First-principles data

crystal & symmetry & method & remark & calculated smallest direct gap [eV] \\
\hline
LiPr2SbO6 & P21/c & HSE & 4f levels left out & 6.25 \\